Simulation summary

1. TiLa<sub>2</sub>PbO<sub>6</sub> (R-3, #148): r2SCAN+rVV10 (remark: doubtful) directionally averaged hole effective mass (harmonic mean) 0.810 m_e